{"compound": "AgGa2Al5", "space_group": "No. 69", "method": "HSE03", "volume [Å³/atom]": 17}
{"compound": "Mo2P3", "space_group": "No. 187", "method": "hybrid DFT (HSE06)", "volume [Å³/atom]": 15}
{"compound": "MoRu3", "space_group": "No. 139", "method": "DFT (r2SCAN)", "volume [Å³/atom]": 14}
{"compound": "W3MoS2Se6", "space_group": "No. 156", "system": "-0.75% biaxial strain in the (0001) plane", "method": "r2SCAN+D3(BJ)", "volume [Å³/atom]": 20}
{"compound": "HfZr2S6", "space_group": "No. 12", "method": "HSE06+D3(BJ)", "volume [Å³/atom]": 21}
{"compound": "Co3Al", "space_group": "No. 221", "method": "MEAM (force field)", "volume [Å³/atom]": 12}
{"compound": "Cu2Au2Ag", "space_group": "No. 15", "system": "+1.5% biaxial strain in the (001) plane", "method": "DFT (PBEsol)", "volume [Å³/atom]": 15}
{"compound": "TiWIrAl3", "space_group": "No. 38", "method": "GAM", "volume [Å³/atom]": 15}
{"compound": "orthorhombic MgSiN2", "space_group": "Pna21", "system": "+1.6% biaxial strain in the (001) plane", "method": "r2SCAN+D4", "volume [Å³/atom]": 11}
{"compound": "CsBiTe2", "space_group": "No. 166", "method": "DFT (r2SCAN)", "volume [Å³/atom]": 42}
{"compound": "Li2AuSi", "space_group": "F-43m", "method": "DFT (r2SCAN)", "volume [Å³/atom]": 14}
{"compound": "BaY2O4", "space_group": "No. 63", "method": "DFT (PBEsol)", "volume [Å³/atom]": 15}
{"compound": "AlB3N4", "space_group": "P-43m", "method": "DFT (PBEsol)", "volume [Å³/atom]": 7}
{"compound": "La2O2BrI", "space_group": "No. 99", "method": "rVV10", "volume [Å³/atom]": 24}
{"compound": "BaAl", "space_group": "No. 74", "method": "DFT-LDA", "volume [Å³/atom]": 30}
{"compound": "YAg5Sb", "space_group": "No. 123", "method": "DFT (PBEsol)", "volume [Å³/atom]": 21}